First-principles data

HSE06 run on three-coordinated O vacancy next to Sn and Sc dopants in HfO2 (Δμ(O) = −3 eV) (remark: Fermi level 2 eV below the conduction edge) finished: formation energy = 1.77 eV